Computed values

Compound, System, Theory, Remark, "Formation energy relative to CH4(g), SiH4(g) and H2(g) [eV]"
"Co/Si-terminated CoSi(100) precovered with 1.9 (EtCp) per nm², with SiH2CH3 adsorbed", periodic surface cell of 1.56 square nanometres, rev-vdW-DF2, this method missed its lab check on clean surfaces, -1.02